DFT results

r²SCAN+rVV10 run on triclinic NO2W2F13 (P-1) finished: density = 4.69 g/cm3, energy relative to the most stable decomposition products = 30 meV per atom, E_coh per atom = 4.50 eV atom⁻¹
DFT-r2SCAN run on MgGe (P4/mmm), (101) surface finished: surface energy σ = 0.54 J m⁻²
r²SCAN+rVV10 run on tetragonal Pb2In5Te2 (001) (P4/nmm) finished: surface energy σ = 0.34 J m⁻²
DFT-r2SCAN run on tetragonal IrCo8 (I4/mmm) finished: E_form = 0.01 eV atom⁻¹
r²SCAN+rVV10 run on trigonal CuSi2P3 (10-10) (P31) (remark: may be polar) finished: surface energy σ = 1.19 J m⁻²
DFT-HSE06 run on orthorhombic Ga5In2Sb3Te6 (F222) finished: theoretical smallest direct gap = 0.88 eV, density = 5.42 g/cm3, energy relative to the most stable decomposition products = 42 meV per atom
anisotropic Eliashberg theory in r²SCAN run on orthorhombic Ta5TmB12 (Pmmm) finished: anisotropic Migdal–Eliashberg critical temperature T_c calculated with r²SCAN = 7.2 K
r²SCAN+rVV10 run on rhombohedral Sb2TeSe2 (R3m) finished: magnetic moment = 0.00 μB/atom
DFT-r2SCAN run on tetragonal MnB4 (103) (P42/nmc) finished: surface energy σ = 0.27 J m⁻²
DD-RSH-CAM with spin-orbit coupling run on orthorhombic NbTlO2Cl2 (Amm2) finished: theoretical difference between the lowest direct and fundamental band gaps (E_dir − E_g) in DD-RSH-CAM = 0.16 eV
DFT-r2SCAN run on Fe2Al2SiTe2 (R-3m) finished: density = 5.18 g/cm3, energy relative to the most stable decomposition products = 123 meV per atom, E_coh per atom = 3.96 eV atom⁻¹, DOS(E_F) = 0.22 per eV per atom
r²SCAN+rVV10 run on monoclinic PdBaP2O7 (C2/m) finished: cell volume per atom = 14.6 A^3/atom
DFT-r2SCAN run on orthorhombic Al4La4Ge6Si12O13 (001) (Immm) finished: E_vac − E_F = 5.65 eV
HSE06+D3 run on monoclinic ordered Mg0.5Cd0.5Cl2 (P2/m), metal: Al finished: reduction potential vs. Al = 0.39 V, first-step Al uptake capacity = 192 mAh/g
DFT-r2SCAN run on orthorhombic PtNiMgCa6 (Immm) finished: average interband ε_2 from 800 to 2500 nm = 32.7, ⟨σ_abs⟩/V over the 700–1350 nm band for a small sphere in H₂O = 6.4 μm² per μm³, ⟨σ_abs⟩/V over the 400–700 nm band for a small sphere in H₂O = 45.0 μm² per μm³
Boltzmann equation in PBEsol run on tetragonal PbCs2Ge (I-42d), temperature: 300 finished: directionally averaged lattice thermal conductivity κ_l at 300 K from the phonon BTE with PBEsol force constants = 0.20 W/(m·K), lowest directional κ_L at 300 K from the PBEsol phonon Boltzmann transport equation = 0.19 W/(m·K), κ_L,max/κ_L,min at 300 K from the PBEsol phonon BTE = 1.08, PBEsol-BTE average phonon linewidth normalized by frequency at 300 K = 6.71 %, fraction of lattice thermal conductivity due to wave-like tunneling at 300 K from the Boltzmann transport equation with PBEsol = 51.91 %